Calculated properties

compound & case & method & remark & result \\
\hline
S-doped InAlP₂ (P4̅m2), 6.25% S_P, 1.4×10²¹ cm⁻³ & ordered alloy, periodic array of neutral dopants, at the undoped r2SCAN lattice, no spin-orbit coupling & HSE06 on r2SCAN geometries & not checked against measurements; the sampled k-points may miss some valleys & Fermi energy measured from the bottom of the conduction band in the dopant-free host with as many added electrons and a uniform neutralizing background 0.437 eV \\
F-43m GaP with [Sn_Ga] = 1.5×10²¹ cm⁻³ (6.25% of Ga sites) & periodic array of neutral dopants, at the undoped r2SCAN lattice, no spin-orbit coupling & r2SCAN meta-GGA & not checked against measurements & EF relative to the CB edge (undoped host, rigid bands, equal number of added electrons) 0.309 eV; DOS at the Fermi level in the rigid-band approximation (undoped host, same electron density) 9.7e+21 per eV per cm³ \\
BAs (F-43m) with Se on 1.56% of the As sites (5.7×10²⁰ cm⁻³) & periodic array of neutral dopants, at the undoped r2SCAN lattice, no spin-orbit coupling & HSE06 on r2SCAN geometries & not checked against measurements & EF relative to the CB edge (undoped host, rigid bands, equal number of added electrons) 0.205 eV; DOS at the Fermi level in the rigid-band approximation (undoped host, same electron density) 4.5e+21 per eV per cm³ \\
GaSb (F-43m) with Ge replacing 3.12% of the Ga atoms (5.5×10²⁰ cm⁻³) & periodic array of neutral dopants, at the undoped r2SCAN+rVV10 lattice, no spin-orbit coupling & LAK on r2SCAN geometries & not checked against measurements & EF relative to the CB edge (undoped host, rigid bands, equal number of added electrons) 0.464 eV; DOS at the Fermi level in the rigid-band approximation (undoped host, same electron density) 3.2e+21 per eV per cm³ \\
wurtzite CdS (P63mc) with Cl on 6.25% of the S sites (1.2×10²¹ cm⁻³) & periodic array of neutral dopants, at the undoped r2SCAN+rVV10 lattice, no spin-orbit coupling & LAK on r2SCAN geometries & not checked against measurements & Fermi energy measured from the bottom of the conduction band in the dopant-free host with as many added electrons and a uniform neutralizing background 1.286 eV \\
α-Ga₂O₃ in space group R-3c with Ce on 1.56% of its Ga sites, N(Ce) = 6.5×10²⁰ cm⁻³ & periodic array of neutral dopants, at the undoped r2SCAN lattice, no spin-orbit coupling & TASK on r2SCAN geometries & not checked against measurements; dopant states pin the Fermi level, so the carrier count is an estimate & penetration of the Fermi level into the conduction band 0.277 eV \\
heavily As-doped diamond (Fd-3m, doping concentration 2.8 × 10²¹ cm⁻³, 1.56% of C lattice sites) & periodic array of neutral dopants, at the undoped r2SCAN lattice, no spin-orbit coupling & TASK on r2SCAN geometries & not checked against measurements; the Fermi level is uncertain & penetration of the Fermi level into the conduction band 0.423 eV \\
antimony-doped rutile GeO₂ (P42/mnm), 4.17% Ge-site substitution, 1.5×10²¹ cm⁻³ & periodic array of neutral dopants, at the undoped r2SCAN lattice, no spin-orbit coupling & r2SCAN meta-GGA & not checked against measurements & Fermi energy measured from the bottom of the conduction band in the dopant-free host with as many added electrons and a uniform neutralizing background 1.288 eV \\
F-43m BP with [C_B] = 1.3×10²¹ cm⁻³ (3.12% of B sites) & periodic array of neutral dopants, at the undoped r2SCAN lattice, no spin-orbit coupling & TASK on r2SCAN geometries & not checked against measurements & Fermi energy measured from the bottom of the conduction band in the dopant-free host with as many added electrons and a uniform neutralizing background 0.318 eV \\
F-43m AlP with [Sn_Al] = 1.5×10²¹ cm⁻³ (6.25% of Al sites) & periodic array of neutral dopants, at the undoped r2SCAN lattice, no spin-orbit coupling & HSE06 on r2SCAN geometries & not checked against measurements & EF relative to the CB edge (undoped host, rigid bands, equal number of added electrons) 0.534 eV; DOS at the Fermi level in the rigid-band approximation (undoped host, same electron density) 5.2e+21 per eV per cm³ \\
ZnTe (F-43m) with Al replacing 3.12% of the Zn atoms (5.6×10²⁰ cm⁻³) & periodic array of neutral dopants, at the undoped r2SCAN+rVV10 lattice, no spin-orbit coupling & LAK on r2SCAN geometries & not checked against measurements; the sampled k-points may miss some valleys & penetration of the Fermi level into the conduction band 0.496 eV \\
InSb (F-43m) with S replacing 6.25% of the Sb atoms (9.0×10²⁰ cm⁻³) & periodic array of neutral dopants, at the undoped r2SCAN+rVV10 lattice, no spin-orbit coupling & HSE06 on r2SCAN geometries & not checked against measurements & EF relative to the CB edge (undoped host, rigid bands, equal number of added electrons) 1.124 eV; DOS at the Fermi level in the rigid-band approximation (undoped host, same electron density) 3.9e+21 per eV per cm³ \\